| formula | case | functional | remark | result |
|---|---|---|---|---|
| gaseous WH2(O)2 | - | ωB97X-D3(BJ) | - | molecular dipole moment 2.79 D |
| Si vacancy near the SiO2/Si0.75Ge0.25(001) interface (Si0.75Ge0.25 strained to Si) | 2.2 Å from interface 1 on the Si0.75Ge0.25 side, at a site with 1 Ge and 3 Si nearest neighbours | TASK | one site in one model; includes a wider rearrangement of the stack; the carrier is trapped on other atoms nearby; its rebonding leaves an atom further out short of a bond; not converged with the cell's size; the same calculation in HSE06 missed its lab check | U_eff (q = -1) 0.54 eV |
| hydroxylated monoclinic HfO2(-111) surface (2.3 terminal OH/nm², 2.3 bridging OH/nm²) | Hf atom (in C8H18HfO2; bonded to 2 O, and to 3 O of the surface) of the adsorbed product of the step O-H* + O-Hf(OtBu)3* → (O)2Hf(OtBu)2* + tBuOH (earlier: Hf(OtBu)4 binds at O-H and loses OtBu as tBuOH), adsorption density 0.76 nm⁻² | PBEsol ΔSCF on r2SCAN+rVV10 geometries | its lab check passed, but had no case like this; the product may have lower forms; less sure for a transition metal in a compound | ΔBE(Hf 4f7/2) vs. the substrate peak -0.31 eV |
| amorphous indium-gallium oxide (1:2 In:Ga) | O atom (bonded to 1 In and 1 Ga; 2.88 Å from the defect) at interstitial H (charge -1; as H on metal; nearest metals Ga at 1.6 Å, In at 1.9 Å, Ga at 2.9 Å, Ga at 3.3 Å and In at 3.6 Å) | HSE06 on r2SCAN geometries | such values missed their lab check; a learned potential made the glass; usually not the lowest form at this charge | ¹⁷O quadrupole coupling constant (C_Q) -5.97 MHz |
| amorphous indium-gallium oxide (3:1 In:Ga) | O atom (bonded to 1 In and 2 Ga; to 2 In and 2 Ga without the defect; 3.27 Å from the defect) at an O vacancy (charge +2; the missing O was bonded to 3 In and 1 Ga; nearest metals In at 1.9 Å, In at 2.2 Å, Ga at 2.4 Å, In at 2.6 Å and In at 3.3 Å) | HSE06 on r2SCAN geometries | such values missed their lab check; a learned potential made the glass | ¹⁷O quadrupole coupling constant (C_Q) 2.89 MHz |
| zero-bias MIM junction of FE Hf0.5Zr0.5O2(001) (Pca2_1) with Mo(110) on both sides | t = 8 cation layers, cation-ordered, Mo (bcc) strained to lattice-match the film, abrupt monodomain model, P = 0 for cubic fluorite, upper interface with La on every outermost cation site and 1/2 V_O per site, P down (away from the upper interface) | PBEsol on r2SCAN+rVV10 geometries | not checked against measurements | Φ_n(top interface) − Φ_n(stoichiometric top interface) 0.68 eV |
| one HF molecule on free-standing monolayer h-BN with a pyrene-shaped 16-atom pore (four fused rings) whose 10 edge atoms are each terminated by one H | the relaxed defect's two sides differ, and one is called the upper, in its physisorption well on the way out below | r2SCAN+rVV10 | - | height of its centre of mass above the sheet's mid-plane -2.46 Å; lateral center-of-mass offset from the defect center 3.43 angstrom; angle between the line from the molecule's F to its H and the normal that points away from the sheet 162 degrees; net molecular charge (Bader) -0.06 e; smallest separation between hydrogen in the molecule and nitrogen in the sheet 1.79 angstrom; F-H bond distance in the molecule 0.953 angstrom |
| Ta at the Σ9 (221)[1-10] symmetric tilt grain boundary in fcc Rh | substituting for Rh 2.4 Å from the boundary plane, one solute atom per 0.87 nm² | r²SCAN | this method missed its lab check | E_seg relative to a substitutional site in bulk Rh (negative if bound) 0.20 eV |